DFT results

Q: What does PBE give for Ga substituting for In (site 2 of 7) in In7AlN8 [Pm] (1 in 14)?
A: The lattice parameter a is 6.070 Å, the cell length b is 3.495 Å, the c lattice constant is 11.34 Å, the doped-site bond distance d_avg, averaged over the 4 nearest neighbours is 2.009 Å and the atomic volume change ΔΩ/Ω_0 is -1.922 %.

Q: What does r2SCAN give for C14 Laves phase MgZn2?
A: The lattice parameter a is 5.148 Å, the c lattice constant is 8.367 Å, the theoretical density is 5.363 g/cm3, the mean distance to the closest neighbouring atom is 2.691 Å and the shortest nearest-neighbor distance is 2.525 Å.
As measured, MgZn2 (P63/mmc) has a = 5.18, c = 8.52 Å (C14 Laves). As measured, MgZn2 (η', distorted Ni2In (B8_2) type, P21/m) has a density of 4.34 g/cm³ (density from lattice constants, precipitate in Al-Zn-Mg alloy, electron diffraction).

Task: estimate the PBE result for HfZrSi4 [No. 22].
Answer: lattice parameter a 5.081 Å, cell length b 8.662 Å, c lattice constant 8.955 Å, theoretical density 6.439 g/cm3, mean distance to the closest neighbouring atom 2.652 Å and average distance d_avg from Zr to the 14 nearest atoms 2.981 Å

Task: estimate the PBEsol result for the Sb_Mg defect in KMgAs [No. 186] (substituted fraction x = 1/8).
Answer: lattice parameter a 4.471 Å, c lattice constant 11.26 Å, doped-site bond distance d_avg, averaged over the 3 nearest neighbours 2.762 Å and atomic volume change ΔΩ/Ω_0 0.359 %